* trisilylamine adsorbed on Si(100)-(2×1), with one Cl on each dimer atom, adsorbed without dissociation, 0.85/nm²: rev-vdW-DF2//r2SCAN+rVV10 (remark: not checked against measurements) ΔE_ads (negative means binding) -0.33 eV
* amorphous HfO₂ with 6.7 OH/nm², reaction C4H12NSi* + H2O → C4H13NOSi + H* at a full inhibitor layer of bis(dimethylamino)dimethylsilane (bound by SiMe2(NMe2)2 + H* → SiC4H12N* + C2H7N; 1.7 per nm²), A = 1.19 nm², P = 10 Pa: transition-state theory on optB88-vdW//r2SCAN+rVV10 (remark: r2SCAN+rVV10 missed its lab check on layers' densities and losses; one patch of a glass that a learned potential made; the saddle covers only part of the step; with estimated vibrations) log10(k/s⁻¹) from the adsorbed state at 250 °C -2.3
* an isolated pair of neutral Ru atoms, lowest electronic state found, head-on collision, by centre-of-mass energy: scalar-relativistic MP2 (remark: not checked against measurements; less sure, as one determinant describes the pair poorly) r_min at 3000 eV 0.4877 Å
* AlCl3 adsorbed on Ge(111), with one Cl on each top Ge atom, coverage 0.80 per nm², intact: rev-vdW-DF2//r2SCAN+rVV10 (remark: not checked against measurements) adsorption energy referenced to half a gas-phase Al₂Cl₆ molecule 0.31 eV
* a single Zr adatom on graphene: r2SCAN+rVV10 (remark: this method missed its lab check on metal adatoms) E_ads (vs. isolated atom, negative = bound) -1.832 eV
* thermal ALD of Rh on Rh(111) from Rh(acac)(CO)2, then O3, then H2, doses: 10 Pa for 2 s then 100 Pa for 10 s then 100 Pa for 10 s, with 5 s purges, acac: acetylacetonate: a mean-field microkinetic model on RPBE//rev-vdW-DF2 (worse than guessing on published processes) (remark: this model missed its lab check; the model has no sink for the precursor's carbon, so any that stays limits growth; self-limited growth) net growth per cycle (GPC) of Rh at 100 °C 0.62 atoms/nm², net growth per cycle (GPC) of Rh at 200 °C 0.96 atoms/nm², net growth per cycle (GPC) of Rh at 300 °C 1.2 atoms/nm², net growth per cycle (GPC) of Rh at 400 °C 0.99 atoms/nm²
* silanol-terminated alpha-cristobalite SiO₂ (101) surface, 4.9 OH nm⁻², all single silanols, etch step (*O)2SiF2 + HCl(g) → (*O)SiClF2 + *OH (HCl breaking the Si-O back bond; once the site has reacted with 1 HF), surface area of 1.63 nm² per cell: transition-state theory on ωB97M-V//r2SCAN+rVV10 (remark: r2SCAN+rVV10 missed its lab check on barriers) log10 of the rate per empty site in s⁻¹ for gas-phase reactant at 1 Torr crossing the barrier at 25 °C -19.3, log10 of the rate per empty site in s⁻¹ for gas-phase reactant at 1 Torr crossing the barrier at 250 °C -10.1, log10 of the rate per empty site in s⁻¹ for gas-phase reactant at 1 Torr crossing the barrier at 600 °C -5.1, base-10 logarithm of the forward rate constant in s⁻¹ at 25 °C, with the adsorbed state as the initial state -16.3, base-10 logarithm of the forward rate constant in s⁻¹ at 250 °C, with the adsorbed state as the initial state -4.2, base-10 logarithm of the forward rate constant in s⁻¹ at 600 °C, with the adsorbed state as the initial state 2.2
* SiH₃F/MoSi₂(10-11) (hexagonal phase, Si termination): optB88-vdW//rev-vdW-DF2 (remark: the same calculation in rev-vdW-DF2 missed its lab check on binding energies) adsorption Gibbs free energy ΔG_ads(T, p) at T = 200 °C and p = 10 Pa, harmonic approximation 0.73 eV, adsorption Gibbs free energy ΔG_ads(T, p) at T = 300 °C and p = 10 Pa, harmonic approximation 0.94 eV, adsorption Gibbs free energy ΔG_ads(T, p) at T = 400 °C and p = 10 Pa, harmonic approximation 1.14 eV
* the aqueous oxidation of the Ga-N bond of GaCl2(H2O)-NH2 (a cluster model of GaN) by H2O2, 3 further explicit waters, etchant at 1 mol/L, multistep oxidation: ωB97M-V/SMD//B3LYP-D4 (remark: this method missed its lab check; includes the metal's uptake of water; the metal may hold too few waters) E_el(reactant complex) − E_el(separated reactants) -45.0 kJ/mol, relative electronic energy of TS1 (Ga–O formation and 3 H transfers, separated reactants taken as zero) 11.5 kJ/mol, ΔE_elec (separated reactants → INT, bond intact, new metal-bound group other than H2O) -33.7 kJ/mol, electronic energy of the post-reaction complex with respect to the separated reactants -132.9 kJ/mol
* pristine cobalt (0001) substrate, O atom (in C5MoO5; bonded to C, and to Co of the surface; one of 2 alike) of reacted Mo(CO)6 (split into C5MoO5 (on Co) and CO (on Co)), θ = 1.19 nm⁻²: PBEsol ΔSCF on r2SCAN+rVV10 geometries (remark: its lab check passed, but had no case like this; other products may be lower) oxygen 1s electron binding energy below the Fermi level after calibration against a single experimental peak 531.13 eV
* interstitial H in a stack of monoclinic ZrO2(010) between TiN(001) electrodes, 3.6 Å inside the electrode from interface 2, 9.2×10¹³ per cm²: HSE06 (remark: one site in one model; not checked against measurements) E_f at the electrode's E_F (H₂ molecule reference) 2.26 eV
* intermediate in the aqueous cleavage of the Si-C bond of SiF3-CH2SiH3 (a cluster model of SiC or SiCO) by HF, 3 further explicit waters, etchant at 1 mol/L, associative path; at this point: adduct: B3LYP-D4/C-PCM length of the Si–C bond to the leaving group 1.858 Å
* H transfer from adsorbed NH₃ to adsorbed acac, giving Hacac* + NH₂*, on Ni(111), Hacac: acetylacetone (enol), acac: acetylacetonate: harmonic transition-state theory on rev-vdW-DF2 (remark: this method missed its lab check on barriers) log10(k_f/s⁻¹) at 200 °C, per site at unit coverages 3.1, log10(k_f/s⁻¹) at 300 °C, per site at unit coverages 4.7, log10(k_f/s⁻¹) at 400 °C, per site at unit coverages 5.8, log10 of the reverse reaction rate per site in s⁻¹ at unit coverages and 300 °C 9.4
* Al₅Mo [R-3c, rhombohedral], Mo self-interstitial (Moᵢ): r2SCAN + transition-state theory with r2SCAN vibrations (remark: this method missed its lab check on diffusion in compounds; its lowest form is Mo on Al's site plus Al interstitial; a lower path may exist) log10 of the defect diffusion coefficient along the c axis in cm²/s at 300 °C -11.9
* pristine platinum (111) surface, one impact of a neutral 4 eV Xe atom, snapshot at maximum force on the projectile, 45° off normal, 0 K slab, initial line of flight 1.59 and 1.69 Å from two outermost-layer Pt atoms: RPBE on r2SCAN geometries (remark: not checked against measurements; one trajectory, not a mean) potential energy relative to the slab at rest and the projectile at infinity 2.30 eV
* W₃₆Si₁₄N₅₀ in the amorphous state, equal spin-up and spin-down densities imposed: RPBE on rescaled r2SCAN cells (remark: not checked against measurements; a learned potential made the glass) material density 10.31 g/cm³
* monolayer WS2, etch step ClF3(g) → ClF2 (near the surface, with no covalent bond to it) + F (on 1 S), where the ClF2 is held as an anion (ClF3 breaking its Cl-F bond), 1.39 nm² cell: transition-state theory on r2SCAN+rVV10 (remark: not checked against measurements) log10 reaction rate (s⁻¹ per free site, from gas, 1 Torr, 25 °C) 1.2, log10 reaction rate (s⁻¹ per free site, from gas, 1 Torr, 250 °C) 1.6, log10 reaction rate (s⁻¹ per free site, from gas, 1 Torr, 600 °C) 2.1, log10 of the forward rate constant (s⁻¹) at 25 °C, starting from the adsorbed reactant 6.7, log10 of the forward rate constant (s⁻¹) at 250 °C, starting from the adsorbed reactant 9.4, log10 of the forward rate constant (s⁻¹) at 600 °C, starting from the adsorbed reactant 10.8
* the gas-phase reaction Cd(OiPr)2 → Cd(OiPr) + OiPr: ωB97M(2)//PBE0-D3(BJ) (remark: not checked against measurements) ΔH_diss(298 K) of the bond 295.7 kJ/mol
* wurtzite GaN, Cu replacing Ga (Cu_Ga), charge +1, spin 3/2, about C3v symmetry, nucleus: Ga with 4 N at 1.94 to 1.96 Å, 5.2 Å from the atom with the most spin: PBEsol on HSE06 geometries nuclear quadrupole coupling constant (NQCC) of gallium-69 4.67 MHz, spin density integrated over the atom's Voronoi cell -0.001 electrons
* amorphous In-Ga-Zn oxide (In:Ga:Zn = 1:3:6), O atom (neighbours Zn at 1.97 Å (which has 4 O), Zn at 2.01 Å (5 O), Zn at 2.05 Å (5 O), In at 2.10 Å (6 O)), defect-free, quenched sample 1, 1 eV broadening, energy scale calibrated to ZnO's measured peak: r2SCAN with a full core hole (remark: such values missed their lab check; a learned potential made the glass) O K-edge absorption onset at a cross section of 0.25 Mb 531.79 eV, absorption-weighted mean photon energy ⟨E⟩ at the O K edge from 528 to 548 eV 538.74 eV, position of the 1st of 3 absorption peaks at the O K edge 534.6 eV, O K-edge photoabsorption peak location (no. 2 of 3) 538.9 eV, energy of the 3rd of 3 peaks in the O K-edge XAS spectrum 545.7 eV
* bare NiSi(010), in the setting Pnma, whose b is the shortest axis, surface Si atom (bonded to H, 4 Ni and Si; 0.2 Å above the adsorbate-free surface's top heavy atom) beside adsorbed atomic H, coverage 0.89 per nm²: r2SCAN on r2SCAN+rVV10 geometries (remark: the thin slab distorts; the surface is metastable, as it has a lower form) ground-state QTAIM charge of Si 0.86 e, final-state partial charge on Si from Bader analysis, including the charge of the core hole -0.07 e
* underdense amorphous InGaZnO₄ of density 5.53 g/cm³, O atom (bonded to 1 Ga and 3 Zn at 1.91 to 2.27 Å), sample 8, generated by quenching, no defect introduced: r2SCAN (remark: such values missed their lab check; a learned potential made the glass; the sign means little, as η is near 1) ¹⁷O quadrupole coupling C_Q (eQV_zz/h) 2.81 MHz, electric field gradient asymmetry parameter 0.95
* an isolated pair of neutral Ca and Br atoms, lowest electronic state found, the interaction energy over the bare nuclei's repulsion: scalar-relativistic r2SCAN (remark: not checked against measurements) screening function χ at an internuclear separation of 0.6 Å 0.0428, screening function χ at an internuclear separation of 0.7 Å 0.0309, screening function χ at an internuclear separation of 0.8 Å 0.0231, screening function χ at an internuclear separation of 0.9 Å 0.0172, screening function χ at an internuclear separation of 1 Å 0.0126, screening function χ at an internuclear separation of 1.1 Å 0.00923
* the aqueous cleavage of the Si-O bond of Si(OH)3-OGa(OH)2(H2O) (a cluster model of a silicate of Ga) by HF, 3 further explicit waters, etchant at 1 mol/L, associative path: PBE0-D3(BJ)/SMD//B3LYP-D4 (remark: this method missed its lab check; the metal has fewer neighbors than in many solids, so may react far more easily than its film; the metal may hold too few waters; forms with a further bridge, which can be much lower, were left out) largest free energy barrier at 25 °C measured from the reactants or any preceding minimum 54.4 kJ/mol, log10 k (Eyring, per bond, k in s⁻¹, 25 °C, 1 M etchant) 3.3
* OH on the Ti-ended clean TiN(111) slab, coverage 1.08 per nm², reacted: split into O (on Ti) and H (on Ti), 1 O-H bond opened: vdW-DF2 (remark: the same calculation in r2SCAN+rVV10 missed its lab check; other products may be lower) adsorption energy with surface reaction, referenced to the gas-phase molecule (exothermic negative) -7.50 eV
* Si₃N₄ in the amorphous state, one Ar atom, energetically preferred site in one glass model, centered 2.69 Å from the nearest atom of the unperturbed network, closest approach Ar–N at 2.77 Å: r2SCAN on r2SCAN+rVV10 geometries (remark: not checked against measurements; a learned potential made the glass) insertion energy (from the gas phase, negative when bound) 1.26 eV
* RhSi [Pnma, orthorhombic], one H atom captured by the Rh monovacancy, 1 Rh and 1 Si around the hydrogen atom: r2SCAN (remark: rough, from a coarse k-mesh) V_rel -0.5 Å3
* gas-phase conversion of TiI₄ to Ti(CH₃O)I₃ via protonolysis by CH₃OH with release of HI: transition-state theory with Eckart tunneling on CCSD(T)//ωB97X-D3(BJ) (remark: the same calculation in ωB97M-V missed its lab check on rates; its basis overbinds saddles with such heavy atoms, so the barrier is probably too low) log10(k_∞/cm³ molecule⁻¹ s⁻¹) at 100 °C -16.8, log10(k_∞/cm³ molecule⁻¹ s⁻¹) at 200 °C -16.0, log10(k_∞/cm³ molecule⁻¹ s⁻¹) at 300 °C -15.4, log10(k_∞/cm³ molecule⁻¹ s⁻¹) at 400 °C -15.0
* wurtzite AlN alloyed with Ca and Ta at 33.3% and 16.7% of the cation sites, respectively, fully relaxed, single Al₂₄Ca₁₆Ta₈N₄₈ SQS: r2SCAN+rVV10 volume per cation site 25.88 Å3, ratio of the c to the a lattice parameter 1.491, mean dimensionless internal parameter, u 0.3973
* CH3CH2CHC adsorbed on W(110): optB88-vdW//rev-vdW-DF2 (remark: the same calculation in rev-vdW-DF2 missed its lab check) E_f (vs. CH₄(g), H₂(g)) 2.13 eV
* reactant complex of the gas-phase reaction Ru(chd)(CO)2 + Si(NH2)(OSiH3)3 → RuH(NHSi(OSiH3)3)(chd)(CO)2, singlet; second reactant: a molecular model of an amino group on oxide; surface modeled: silicon oxynitride; chd: 1,3-cyclohexadiene: PBE0-D3(BJ)//ωB97X-D3(BJ) (remark: not checked against measurements) enthalpy at 298 K with respect to the infinitely separated reactants -130.1 kJ/mol
* zinc-blende GaAs [F-43m, cubic], O replacing As (O_As), neutral defect with 1 unpaired electron, oxygen relaxed off-center: PBEsol (remark: rough, as it relaxed to another structure than r2SCAN's; that move may be an artifact of one k-point) on-site force constant of O along the softest direction 3.4 eV/Å², intermediate principal on-site spring constant k_mid of oxygen 3.4 eV/Å², on-site force constant of O along the stiffest direction 5.9 eV/Å²